First-principles data

- NaHg in Pmma, under 4 GPa pressure, initially in the Cmcm phase: PET-OMat-S (machine-learned potential) ΔH relative to Pmma 0.000 meV/atom